Simulation summary

[PBEsol] C₄N₃OZr₈ (R3̄m, #166), neutral N vacancy defect, periodic cell with 32 atoms: N(E) within ~0.4 eV of E_F = 0.273 states/eV per atom
[PBEsol] AuCo₂Te₄ (I4₁/amd, #141), Se incorporated on the Te sublattice, on 1 of 16 sublattice sites: N(E) within ~0.4 eV of E_F = 0.424 states/eV per atom
[r2SCAN] Co₉Ir₅ (P3m1, #156), Ni incorporated on the Ir sublattice (site 5 of 5), 20% Ni substitution: N(E) within ~0.4 eV of E_F = 0.874 states/eV per atom, spin polarization near the Fermi level = -38.28 %, total spin magnetic moment of the cell = 19.99 μB, maximum site-projected spin moment = 2.035 μB
[r2SCAN] CCo₃Zn (Pm3̄m, #221), Cd incorporated on the Zn sublattice, 12.5% Cd substitution: N(E) within ~0.4 eV of E_F = 0.783 states/eV per atom, spin polarization near the Fermi level = -57.63 %, total spin magnetic moment of the cell = 30.17 μB, maximum site-projected spin moment = 1.365 μB